First-principles data

Calculations on SiF4 adsorbed on α-quartz SiO2(0001) with 9.7 geminal silanols per nm² (coverage 0.70 per nm², intact) with RPBE-D3//r2SCAN+rVV10 (remark: the same calculation in r2SCAN+rVV10 missed its lab check) yield an adsorption energy (negative if bound) of -0.21 eV.